GGA-PBEsol run on Sr2ZrTiO6 [I4/m], P substituting for O (6-fold site), 1 in 24 finished: unit-cell edge length a = 5.652 Å, lattice parameter c = 8.300 Å, average distance from the impurity site to the 2 nearest atoms = 2.398 Å, atomic volume change ΔΩ/Ω_0 = 4.193 %